Within RPBE//rev-vdW-DF2, the elementary step HCOOH(ad) → COOH(ad) + H(ad) on acac-modified Mo(321) (ligand density 1.8 nm⁻²) (1.67 nm² cell, acac: acetylacetonate) (remark: the layer has a lower arrangement that the search missed; the clean surface's cell may differ in width) is found to have a change in transition-state energy from the clean surface, with both energies relative to the gas of 0.14 eV.

Within rev-vdW-DF2, the reaction Rh(acac)(cod)* → Rh(acac)* + cod* on Rh(111) precovered with 5.7 NH per nm² (1.57 nm² cell, acac: acetylacetonate, cod: 1,5-cyclooctadiene) (remark: this method missed its lab check on clean surfaces' barriers; the clean surface's value is doubtful; only an estimate, as no saddle converged; it binds differently on the clean surface) is found to have a change in transition-state energy from the clean surface, with both energies relative to the gas of 1.83 eV.